First-principles data

## Al1 Ga1 Gd1 Lu1 O6 (100) surface [P2$_{1}$]
r²SCAN results
remark: a learned potential puts a cut that couldn't be used 0.15 J/m² lower
semilocal electron affinity: 1.39 eV
semilocal ionisation energy: 6.57 eV

## Cr3 O16 Sb5 [Cc]
r2SCAN+U results
largest atomic moment: 2.43 μB
magnetisation: 0.00 T
lead of parallel spins over the best other order: -6 meV per magnetic atom

## Cl2 F1 La1 [I4/m]
r2SCAN+rVV10 results
formation energy: -3.42 eV/atom

## O13 Ti5 W1 [P2/m]
HSE results
calculated band gap: 2.53 eV

## dicobalt germanide (Co$_{2}$Ge) [Pnma], (210) surface plane
r²SCAN results
work function: 4.72 eV

## CeZr6Sn16TcO48 [C2/m]
PBE0 results
volume: 12.2 Å³/atom

## Cu3 Sb4 Sc3 [I$\bar{4}$3d]
r²SCAN results
calculated band gap: 0.35 eV

## Co9Ga8Sb2 [P-1], (122) surface
r²SCAN results
work function: 4.62 eV

## TiPt2Al7 [I4/mmm]
r²SCAN results
volume: 16.5 Å³/atom

## Ge2 Ni5 Zn4 (116) surface [Immm]
RPBE results
remark: on (116), O next to Zn, H to Ge and Ni
barrier to splitting gaseous H2O in RPBE: 0.65 eV
barrier to splitting adsorbed H2O in RPBE: 0.84 eV
transition-state energy for splitting H2O in RPBE: 0.65 eV

## Ge1 Re1 Sb1 [P4/nmm]
GGA-PBEsol results
density: 11.81 g/cm³
states at Fermi level: 0.50 per eV per atom

## Cd2 Hg1 Te3 (110) surface [Cmc2$_{1}$]
the study of adsorption in HSE06+D4 (starting from r2SCAN+rVV10's structures) results
adsorption energy of O by HSE06+D4: 2.27 eV
adsorption energy of S by HSE06+D4: 0.73 eV
adsorption energy of O less that of S by HSE06+D4: 1.53 eV